1. TiO2 (anatase): r²SCAN calculated band gap 2.53 eV; vs observed: band gap = 3.3 eV (anatase, approximate value)